Sn in Al36Ga12N48 at +1% strain; our DFT code (r2SCAN, Freysoldt); (+/−) CTL depth: 0.188 eV; effective electron correlation energy U: -0.0620 eV
impurity atom of oxygen in the Al₁₂Ga₃₆N₄₈ lattice; VASP (PBEsol, Makov-Payne); (+/−) CTL depth: -0.708 eV; Franck-Condon ionization energy: 0.617 eV